First-principles data

[r2SCAN] monoclinic Ti3Al7 (510) (C2/m) (remark: on (510)): energy barrier for dissociating gaseous H2 on the surface (r²SCAN) = 0 eV